Formula & Case & Method & Remark & Result \\
\hline
Mo_i in amorphous GeSe & for q = 0, averaged over cells with only the lowest-energy site of each counted & DD-PBE0 on r²SCAN geometries & not checked against measurements; a learned potential made the glass & solution energy relative to a free molybdenum atom -5.40 eV \\
gaseous Hf(NiPr2)(OMe)3 & name: (diisopropylamido)trimethoxohafnium & ωB97M-V//ωB97X-D3(BJ) & not checked against measurements & vertical ionization energy 7.41 eV; ionization energy (adiabatic) 6.89 eV \\